Calculated properties

According to r2SCAN, of the electrons alone, at long wavelengths, elpasolite Rb<sub>2</sub>NaScF<sub>6</sub> has a birefringence of 0.000 and a refractive index of 1.460.

At the Boltzmann equation in PET-OMAD (on a structure that the potential relaxed and DFT didn't) level, zircon-type ScVO4 (space group I41/amd) (temperature: 300) shows a mean lattice thermal conductivity at 300 K by the Boltzmann equation in a learned potential of 3.60 W/(m K), a lattice thermal conductivity in its best direction at 300 K by the Boltzmann equation in a learned potential of 3.80 W/(m K), a lattice thermal conductivity in its worst direction at 300 K by the Boltzmann equation in a learned potential of 3.50 W/(m K), a ratio of the best direction's lattice thermal conductivity to the worst's at 300 K by the Boltzmann equation in a learned potential of 1.08, a mean lattice thermal conductivity with one isotope of each element at 300 K by the Boltzmann equation in a learned potential of 3.60 W/(m K) and a mean width of the phonons, as a share of their frequency, at 300 K by the Boltzmann equation in a learned potential of 4.4 %.